Computed values

r2SCAN predicts that BaHOCl in P63mc, hexagonal has a ΔEf of -2.34 eV atom⁻¹. Experiment gives BaCl2Ba(OH)2 (phase not stated) a formation enthalpy of -1824.4 kJ/mol (298 K).

HSE06 gives LiZn2GaSe4 in I-42m, tetragonal a ΔEf of -0.96 eV atom⁻¹.

rev-vdW-DF2 gives Pb4CdSTe4 in R3m, rhombohedral a ΔEf of -0.50 eV atom⁻¹.

r2SCAN predicts that Be2PN3 in Cmc21, orthorhombic has a ΔEf of -1.22 eV atom⁻¹.

MS2 gives PtGeSi in P4/nmm, tetragonal (remark: doubtful: it includes the strain energy of another functional's geometry) a ΔEf of -0.30 eV atom⁻¹.

AM05 predicts that LiZn2GaCd in I-4m2, tetragonal has a ΔEf of 0.05 eV atom⁻¹.

mBEEF predicts that Sn3Ge2C in I-4m2, tetragonal has a ΔEf of 0.49 eV atom⁻¹.

rVV10 predicts that ZnMoS4 in P2/c, monoclinic has a ΔEf of -0.51 eV atom⁻¹.

LDA gives YBiO2Se in Cmcm, orthorhombic (remark: doubtful: it includes the strain energy of another functional's geometry) a ΔEf of -2.28 eV atom⁻¹.

optPBE-vdW predicts that ordered Ga0.2Al0.8As0.6Sb0.4 in R3m, rhombohedral (remark: doubtful: it includes the strain energy of another functional's geometry) has a ΔEf of -0.36 eV atom⁻¹.

PBEsol predicts that ordered MgSn0.25Ge0.75N2 in P1, triclinic has a ΔEf of -0.61 eV atom⁻¹.

PET-OMat-S (machine-learned potential) gives HfIrGe2 in P4/nmm a ΔEf of -0.52 eV atom⁻¹.

LDA predicts that SeO3 in R-3c (remark: doubtful: it includes the strain energy of another functional's geometry) has a ΔEf of -0.54 eV atom⁻¹. In the lab, SeO3 (tetragonal, P-421c) shows a formation enthalpy of -167 kJ/mol, or -0.433 eV/atom.

PBEsol predicts that VFeBi in P63/mmc, hexagonal has a ΔEf of 0.45 eV atom⁻¹.

r2SCAN gives Ba2AlAu in Amm2 a ΔEf of -0.50 eV atom⁻¹.

mBEEF predicts that HfMoS3Te in P3m1, trigonal (remark: doubtful: it includes the strain energy of another functional's geometry) has a ΔEf of -0.97 eV atom⁻¹.

LDA predicts that Li2AuCuTe2 in P-6m2 (remark: doubtful: it includes the strain energy of another functional's geometry) has a ΔEf of -0.40 eV atom⁻¹.

PBEsol gives Pb3GeS4 in Amm2 a ΔEf of -0.46 eV atom⁻¹.

r²SCAN+rVV10 predicts that MoInOCl4 in C2, monoclinic has a ΔEf of -1.36 eV atom⁻¹.

LDA gives Ti2Mo3WC3 in P3m1, trigonal a ΔEf of -0.40 eV atom⁻¹.

SOGGA11 gives Hf2NbRh6Zn3 in Immm, orthorhombic a ΔEf of -0.74 eV atom⁻¹.

RPA@r²SCAN predicts that ordered Sn0.375Si0.625 in I-42m, tetragonal has a ΔEf of 0.12 eV atom⁻¹.

r2SCAN gives W8AlC3 in P422, tetragonal a ΔEf of 0.41 eV atom⁻¹.

HSE06 predicts that MgGeSe2 in P-3m1, trigonal has a ΔEf of -0.72 eV atom⁻¹.